Formula & Space group & experiment & Method & Result \\
\hline
Mg$_2$CoGa$_3$ & Cmcm, #63 & - & r2SCAN meta-GGA & density 5.63 g/cm³; energy above competing phases 27 meV/atom; cohesive energy 2.95 eV/atom; states at Fermi level 0.38 per eV per atom \\
Mg$_{24}$ScAl$_{15}$N$_{32}$ & P1, #1 & - & r2SCANh & density 3.15 g/cm³; energy above competing phases 116 meV/atom \\
LiTm7Ta8C16 & P-1 & - & r2SCAN meta-GGA & density 11.64 g/cm³; energy above competing phases 88 meV/atom; states at Fermi level 0.26 per eV per atom \\
Ho2MgTe4 & Fd-3m & - & r2SCAN+rVV10 & density 5.99 g/cm³; energy above competing phases 12 meV/atom \\
indium monosulfide & Pnnm, #58 & density 5.2 g/cm³ (orthorhombic, 298 K) & r2SCAN meta-GGA & density 4.88 g/cm³; energy above competing phases -38 meV/atom \\
diyttrium carbide electride & R$\bar{3}$m, #166 & - & r2SCAN+D4 & density 4.57 g/cm³; energy above competing phases -63 meV/atom; states at Fermi level 0.41 per eV per atom \\
V$_{20}$PtSi$_4$C$_7$ & Cmm2, #35 & - & r2SCAN meta-GGA & density 6.56 g/cm³; energy above competing phases 131 meV/atom; cohesive energy 5.84 eV/atom; states at Fermi level 0.46 per eV per atom \\
Nb5W4 & I4/mmm & - & r2SCAN meta-GGA & density 13.08 g/cm³; energy above competing phases 22 meV/atom; cohesive energy 7.14 eV/atom; states at Fermi level 0.73 per eV per atom \\
Ni$_2$Te$_3$O$_8$ & C2/c, #15 & - & r2SCAN+U & density 5.64 g/cm³; energy above competing phases -19 meV/atom \\
orthorhombic yttrium chromite & - & density 5.746 g/cm³ (perovskite, from unit-cell volume) & r2SCAN+rVV10 & density 5.80 g/cm³; energy above competing phases -73 meV/atom; cohesive energy 6.61 eV/atom \\
Cs$_3$In$_2$Br$_7$ & I4/mmm, #139 & - & r2SCAN meta-GGA & density 4.17 g/cm³; energy above competing phases 36 meV/atom; cohesive energy 2.85 eV/atom; states at Fermi level 0.18 per eV per atom \\
HfZrP & Pnnm, #58 & - & r2SCAN meta-GGA & density 8.85 g/cm³; energy above competing phases -13 meV/atom; cohesive energy 6.31 eV/atom; states at Fermi level 0.52 per eV per atom \\
Ag$_2$In$_2$TeS$_3$ & C2, #5 & - & r2SCAN meta-GGA & density 5.21 g/cm³; energy above competing phases 20 meV/atom; cohesive energy 3.21 eV/atom \\
LiNi$_2$O$_4$ & Imma, #74 & - & r2SCAN+U & density 4.84 g/cm³; energy above competing phases -8 meV/atom \\
Ge$_2$AsTe$_4$ & C2/m, #12 & - & r2SCAN+rVV10 & density 6.20 g/cm³; energy above competing phases 81 meV/atom; cohesive energy 2.99 eV/atom; states at Fermi level 0.32 per eV per atom \\
HfNb$_6$Mo$_2$ & C2/m, #12 & - & r2SCAN meta-GGA & density 9.61 g/cm³; energy above competing phases 13 meV/atom; cohesive energy 6.30 eV/atom; states at Fermi level 1.07 per eV per atom \\
Pr$_2$ZnBi$_4$ & P$\bar{4}$m2, #115 & - & r2SCAN meta-GGA & density 9.28 g/cm³; energy above competing phases 16 meV/atom; states at Fermi level 0.31 per eV per atom \\
BaCu2GeS4 & P3121 & BaCu2GeS4 (trigonal): density 4.32 g/cm³ (directly measured, not X-ray) & r2SCAN+rVV10 & density 4.53 g/cm³; energy above competing phases -1 meV/atom; cohesive energy 4.33 eV/atom \\
YInTe3 & Cmc21 & - & rev-vdW-DF2 & density 5.43 g/cm³; energy above competing phases 30 meV/atom \\
BaHfN$_2$ & P4/nmm, #129 & - & r2SCAN+rVV10 & density 8.05 g/cm³; energy above competing phases -111 meV/atom; cohesive energy 6.27 eV/atom \\
InSiSe3 & R-3 & - & r2SCAN meta-GGA & density 4.81 g/cm³; energy above competing phases -32 meV/atom; cohesive energy 3.55 eV/atom \\
AgMg$_2$InSe$_4$ & Pmn2$_1$, #31 & - & r2SCAN+rVV10 & density 4.54 g/cm³; energy above competing phases 18 meV/atom; cohesive energy 3.50 eV/atom \\
Cr$_3$N$_2$ & R$\bar{3}$c, #167 & - & r2SCAN meta-GGA & density 6.21 g/cm³; energy above competing phases 233 meV/atom; cohesive energy 4.46 eV/atom; states at Fermi level 0.36 per eV per atom \\
Sc$_3$Cu$_4$Si$_4$ & Immm, #71 & - & r2SCAN+rVV10 & density 5.12 g/cm³; energy above competing phases -35 meV/atom; cohesive energy 5.07 eV/atom; states at Fermi level 0.20 per eV per atom \\
HfAsS & Immm, #71 & - & r2SCAN meta-GGA & density 8.38 g/cm³; energy above competing phases -21 meV/atom; cohesive energy 5.43 eV/atom; states at Fermi level 0.17 per eV per atom \\
Rb$_2$BaNb$_2$O$_7$ & C2/m, #12 & - & r2SCAN meta-GGA & density 5.41 g/cm³; energy above competing phases -31 meV/atom; cohesive energy 5.88 eV/atom \\
Y$_2$HfS$_5$ & Pnma, #62 & - & r2SCAN+rVV10 & density 5.36 g/cm³; energy above competing phases -13 meV/atom; cohesive energy 6.05 eV/atom \\
ScGa$_2$ & P6/mmm, #191 & - & r2SCAN meta-GGA & density 5.84 g/cm³; energy above competing phases 12 meV/atom; cohesive energy 3.85 eV/atom; states at Fermi level 0.37 per eV per atom \\
Li2Fe2W3O12 & Pbcn & - & r2SCAN meta-GGA & density 5.04 g/cm³; energy above competing phases 49 meV/atom; cohesive energy 5.85 eV/atom \\
PrY$_3$In$_4$(AsO$_4$)$_8$ & I$\bar{4}$2m, #121 & - & B3LYP & density 5.19 g/cm³; energy above competing phases 51 meV/atom \\
Li$_2$HfTeO$_6$ & R3, #146 & - & r2SCAN+rVV10 & density 6.58 g/cm³; energy above competing phases -11 meV/atom; cohesive energy 5.33 eV/atom \\
Ca$_3$NdMn$_4$O$_{12}$ & Pm, #6 & - & r2SCAN meta-GGA & density 5.27 g/cm³; energy above competing phases -1 meV/atom; states at Fermi level 0.11 per eV per atom \\